Computed values

r²SCAN predicts that UCo2Ge2 [I4/mmm] has a formation enthalpy of -0.4 eV atom⁻¹. r2SCAN+rVV10 gives trigonal Hg3SiO2F6 [No. 164] a formation enthalpy of -2.1 eV atom⁻¹. r²SCAN gives orthorhombic Ta6Mo5Sb [No. 71] a formation enthalpy of -0.2 eV atom⁻¹. r2SCAN+rVV10 gives SmDyBr3 [C2/m] a formation enthalpy of -1.8 eV atom⁻¹. r²SCAN predicts that orthorhombic Mg3Rh2Pd [No. 65] has a formation enthalpy of -0.6 eV atom⁻¹. r²SCAN gives tetragonal TaW4Si10 [No. 139] a formation enthalpy of -0.3 eV atom⁻¹. r2SCAN+rVV10 gives monoclinic Ba3InN [No. 12] a formation enthalpy of -0.6 eV atom⁻¹. r²SCAN gives orthorhombic ScPtGa4 [No. 63] a formation enthalpy of -0.6 eV atom⁻¹. r2SCAN+U gives Mn3OF6 [P1] a formation enthalpy of -2.6 eV atom⁻¹. r²SCAN predicts that K2Ca(SeO3)2 [R-3m] has a formation enthalpy of -1.8 eV atom⁻¹. r²SCAN predicts that tetragonal CaPdP [No. 109] has a formation enthalpy of -1.1 eV atom⁻¹. r2SCAN+rVV10 gives triclinic C11H21O2P [No. 2] a formation enthalpy of -0.2 eV atom⁻¹. r²SCAN predicts that tetragonal FeNiPt2 [No. 123] has a formation enthalpy of -0.3 eV atom⁻¹. r²SCAN predicts that monoclinic Ca8Au2Zn [No. 8] has a formation enthalpy of -0.3 eV atom⁻¹. r2SCAN+U gives monoclinic MgMn2Si4O12 [No. 5] a formation enthalpy of -2.8 eV atom⁻¹. r2SCAN+U+rVV10 predicts that monoclinic KZnVCl6 [No. 15] has a formation enthalpy of -1.6 eV atom⁻¹. r2SCAN+rVV10 predicts that hexagonal Tl5Ca3Cl12 [No. 189] has a formation enthalpy of -1.9 eV atom⁻¹. r²SCAN predicts that tetragonal Sc3Au2 [No. 127] has a formation enthalpy of -0.7 eV atom⁻¹. r²SCAN predicts that tetragonal PtIn4 [No. 123] has a formation enthalpy of -0.3 eV atom⁻¹. r²SCAN gives tetragonal K2NaNbO4 [No. 82] a formation enthalpy of -2.4 eV atom⁻¹. r²SCAN gives orthorhombic NbVS2 [No. 62] a formation enthalpy of -1.1 eV atom⁻¹. r²SCAN gives cubic Yb3Al5O12 [No. 230] a formation enthalpy of -3.4 eV atom⁻¹. r2SCAN+U+rVV10 predicts that RbBiNiBr6 [P312] has a formation enthalpy of -1.0 eV atom⁻¹. r²SCAN gives D03 FeCo3 a formation enthalpy of -0.1 eV atom⁻¹.